With MACE-MPA-0 (machine-learned potential), we obtain for Al1 Co2 Cu1 in P6̄m2 a lowest zone-center optical phonon frequency (negative if imaginary) of 97.27 cm⁻¹.

With r²SCAN, we obtain for Hg1 S1 Te5 Zn5 in P3m1 (remark: doubtful: the gap is so narrow that the bands may be inverted) an electron effective mass m* of 0.11 m0.

With EAM (force field), we obtain for Fe1 Ni6 Pt1 in Cmcm (+0.75% isotropic strain within the (010) plane) an energy relative to the unstrained structure of 1.307 meV/atom and a mean in-plane stress (negative in compression) of 2.489 GPa.

Calculations on As3 Ga4 P1 in P3m1 with PET-MAD-S 1.6 (machine-learned potential) yield a V/N of 22.2 Å3/atom.